First-principles data

According to LAK on r²SCAN geometries, an O atom (bonded to 3 Ga; 2.94 Å from the defect) at interstitial H (charge -1; as a hydroxyl; nearest metals Ga at 2.5 Å, Ga at 2.5 Å, Ga at 2.7 Å, Ga at 2.9 Å and Ga at 3.1 Å) in amorphous Ga<sub>2</sub>O<sub>3</sub> (remark: such values missed their lab check; a learned potential made the glass; metals trap two of the electrons) has a C_Q(¹⁷O) of 5.98 MHz. At the PBEsol ΔSCF on HSE06 geometries level, an O atom (bonded to 2 Si at 1.61 to 1.64 Å with an angle of 147°; 2.4 Å from the defect's centre; 0.6 Å into the amorphous Si4O5N2 from the interface) at a regular Si-Si bond with added F (charge 0; spin moment 1 μB; 0.9 Å into the Si from the interface) in a stack of Si(001) with an overlayer of Si<sub>4</sub>O<sub>5</sub>N<sub>2</sub> (remark: atoms' shifts narrowly missed their lab check; one small model of the interface; the mean of any spin-split line; a bond of the stack has broken) shows an O 1s CLS vs. the same atom with the defect absent of -0.03 eV. At the rev-vdW-DF2 level, Al(C2H5)2(dmap) adsorbed on Al/Cu-terminated η2-CuAl(001) (axes b < c < a) (dmap: 1-dimethylamino-2-propoxide) (remark: this method missed its lab check) shows an adsorbate binding energy (negative = attractive) of -2.11 eV and a ΔE<sub>f</sub> (vs. Al(s), CH<sub>4</sub>(g), H<sub>2</sub>O(g), NH<sub>3</sub>(g), H<sub>2</sub>(g)) of 3.68 eV. At the r2SCAN meta-GGA level, one impact of a neutral 5 eV Cl atom on a-SiO<sub>2</sub> surface at a free OH coverage of 1.4 per nm² (incident along the normal, aimed at a point 0.1 Å from the highest Si atom, on a line that passes 1.28 Å from O at the top and 1.96 Å from H 0.1 Å above the top, slab at 0 K, at the moment of the greatest force on the projectile) (remark: not checked against measurements; one trajectory, not a mean; a learned potential made the glass) shows a potential energy U, with U = 0 for the slab at rest and the projectile infinitely far away of 2.50 eV. At the HSE06 hybrid DFT level, interstitial O near the Si(001)/HfO<sub>2</sub> interface (0.6 Å into the Si from interface 1, the upper (001) face of Si against HfO2, bonded to 2 Si at charge 0, bonded to 1 Hf + 1 Si at charge -2) (remark: one site in one model; shallow levels aren't counted) shows a stable charge state throughout the Si band gap of 0.00 e. According to r²SCAN+rVV10 on rescaled rev-vdW-DF2 geometries, Pd in place of one Si atom 1.4 Å below the Si-terminated NiSi2(111) surface (remark: the same calculation in rev-vdW-DF2 missed its lab check on pure metals) has a formation energy of substitutional Pd on the Si site (referenced to the elemental solids) of 0.06 eV and a segregation energy E<sub>seg</sub> with respect to the same type of site at a depth of 4.6 Å (negative if this site is favoured) of 0.49 eV. At the r²SCAN-D4//ωB97X-D3(BJ) level, the gas-phase protolysis Cu(iPr-amd) + (CH3)2NNH2 → Cu(CH3N(CH3)NH) + HiPr-amd (HiPr-amd: N,N'-diisopropylacetamidine, iPr-amd: N,N'-diisopropylacetamidinate) (remark: the same calculation in ωB97M-V missed its lab check on transition metals' reaction enthalpies) shows an enthalpy change from reactants to products at 298 K of 20.6 kJ mol⁻¹. According to r²SCAN molecular dynamics, the recoil ejection of Hf from the surface of m-HfO<sub>2</sub>(-111) surface, modified from bare by replacing O with 2 Cl (0.8 nm⁻²) (kick along the outward normal to the Hf atom, which has 5 Hf-O and 2 Hf-Cl bonds to the surface and lies 1.77 Å below the highest atom, 1.31 nm² cell at 0 K, one trajectory after a recoil of 25.53 eV) has an ejection angle from the surface normal as the HfCl<sub>2</sub>O clears the surface of 19 deg, a lateral kinetic energy of HfCl<sub>2</sub>O as it clears the surface of 0.57 eV, an internal kinetic energy of HfCl<sub>2</sub>O at the moment of escape of 2.26 eV, a total kinetic energy of the slab atoms at the moment the HfCl<sub>2</sub>O comes clear of 3.69 eV and a maximum slab-atom displacement d<sub>max</sub> as the HfCl<sub>2</sub>O clears the surface of 0.80 angstrom. At the HSE06 hybrid DFT level, a complex of C incorporated on the Al sublattice and La incorporated on the Al sublattice in α-alumina [R-3c] (in its lowest form at each charge) (remark: not checked against measurements) shows a (2+/+) double donor level above the valence band of 1.13 eV, a pressure derivative of the (+2/+1) level position above the valence-band maximum of 4 meV/GPa and a rate of change with pressure of E<sub>C</sub> − E<sub>T</sub> for the (+2/+1) level of 47 meV/GPa. According to ωB97X-D3(BJ), gaseous SiH2(N(CH3)2)(OOH) has a dipole moment μ of 1.14 D. According to r2SCAN meta-GGA, a Ga atom (bonded to 4 O; 3.38 Å from the defect) at interstitial H (charge +1; as a hydroxyl; nearest metals In at 2.5 Å, In at 2.6 Å, In at 2.7 Å, Ga at 2.8 Å and Ga at 2.8 Å) in In-Ga-O in the amorphous phase (In:Ga at. ratio 1:1) (remark: such values missed their lab check; a learned potential made the glass; includes a lasting rearrangement of the glass; the sign means little, as η is near 1) has a ⁷¹Ga C_Q of 18.9 MHz and a quadrupole asymmetry parameter η of 0.95. According to r²SCAN with semicore states, an O atom (bonded to 2 In and 2 Zn at 1.85 to 2.18 Å) in In-Zn-O in the amorphous phase (In:Zn at. ratio 1:2) (defect-free, quenched sample 7) (remark: such values missed their lab check; a learned potential made the glass) has a C_Q(¹⁷O) of -2.15 MHz.